DFT results

| Formula | Case | Functional | Remark | Result |
|---|---|---|---|---|
| (101)-oriented α-cristobalite SiO2 with a single-silanol surface concentration of 4.9 × 10¹⁴ cm⁻² | In atom (bonded to 2 C and O, and to O of the surface) of intact adsorbed InMe2(OiPr), adsorbate coverage of 0.61 per nm² | r²SCAN+rVV10 | at best metastable, as a reacted form is lower | In–C bond length 2.14 Å; In–O bond length 2.16 Å; In(adsorbate)-O(surface) bond distance 2.37 Å; height h above the top non-H atom of the adsorbate-free slab 1.9 Å |
| (2×1)-reconstructed Ge(100) surface with each dimer atom capped by one H | In atom (in C2H6In; bonded to 2 C, and to Ge of the surface) of reacted InMe3 (split into C2H6In (on Ge) and CH3 (on Ge)), adsorbate coverage of 0.78 per nm² | r²SCAN+rVV10 | other products may be lower | In–C bond length 2.17 Å; In(adsorbate)-Ge(surface) bond distance 2.63 Å; height h above the top non-H atom of the adsorbate-free slab 2.7 Å |